First-principles data

compound  symmetry  functional  atomic volume [Å³ per atom]
AgBi₂SbS₆  R3  r2SCAN+rVV10  24.2
quaternary Heusler VFeCoSi  -  r2SCAN meta-GGA  11.1